First-principles data

| Compound | Case | Theory | Remark | Result |
|---|---|---|---|---|
| Ru in place of one Nb atom 0.7 Å below the Si-terminated NbSi2(10-12) surface | - | r2SCAN+rVV10 on rescaled rev-vdW-DF2 geometries | the same calculation in rev-vdW-DF2 missed its lab check on pure metals | substitution energy E_sub (Ru on the Nb site, elemental solid reference states) -0.18 eV; solute segregation energy (zero at the corresponding site 4.1 Å deep, negative where this site is more stable) -0.96 eV |
| O substituting for one Al atom at a depth of 2.1 Å in Al/Co-terminated CoAl(110) | O relaxes off the site | rev-vdW-DF2 | this method missed its lab check on pure metals | E_f(O_Al) referenced to H2O(g) − H2(g) and solid Al 3.58 eV; solute segregation energy (zero at the corresponding site 4.1 Å deep, negative where this site is more stable) -0.74 eV |
| substitutional P at the Mo site 2.4 Å below the Si-terminated (10-11) surface of hexagonal MoSi2 | P relaxes off the site | rev-vdW-DF2 | this method missed its lab check on pure metals; metastable, as a structure with a displaced host atom lies lower | reaction energy of P-for-Mo substitution by PH3 gas, with 3/2 H2(g) and solid Mo as by-products 2.55 eV; solute segregation energy (zero at the corresponding site 4.6 Å deep, negative where this site is more stable) -1.30 eV |
| In in place of one Si atom in the top plane of the Ru/Si-terminated CsCl-type RuSi(110) surface | - | BEEF-vdW on rescaled rev-vdW-DF2 geometries | the same calculation in rev-vdW-DF2 missed its lab check on pure metals | reaction energy of In-for-Si substitution by InH3 gas, with 3/2 H2(g) and solid Si as by-products -2.03 eV; solute segregation energy (zero at the corresponding site 4.2 Å deep, negative where this site is more stable) -2.29 eV |
| Al/Ir-terminated IrAl(110) with one outermost Al atom replaced by Br | Br relaxes off the site | BEEF-vdW on rescaled rev-vdW-DF2 geometries | the same calculation in rev-vdW-DF2 missed its lab check on pure metals | reaction energy for substituting Br for Al, consuming HBr(g) and yielding ½ H2(g) and Al(s) 1.53 eV; solute segregation energy (zero at the corresponding site 4.4 Å deep, negative where this site is more stable) -5.75 eV |
| Mn substituting for one Ru atom at a depth of 4.2 Å in Ru(0001) | - | r2SCAN+rVV10 on rescaled rev-vdW-DF2 geometries | the same calculation in rev-vdW-DF2 missed its lab check on pure metals | formation energy of substitutional Mn with respect to an isolated Mn atom and elemental solid Ru -3.39 eV |
| Si in place of one Co atom 3.8 Å below the Co/Si-terminated CoSi2(110) surface | - | rev-vdW-DF2 | this method missed its lab check on pure metals | substitution energy of Si for Co relative to solid Si and ferromagnetic bulk Co 1.98 eV |
| Sb in place of one Si atom 4.5 Å below the Si-terminated IrSi(011) surface | axes b < a < c | r2SCAN+rVV10 on rescaled rev-vdW-DF2 geometries | the same calculation in rev-vdW-DF2 missed its lab check on pure metals; a whole plane shifted sideways, so it may depend on the slab's size | reaction energy of Sb-for-Si substitution by SbH3 gas, with 3/2 H2(g) and solid Si as by-products 0.05 eV |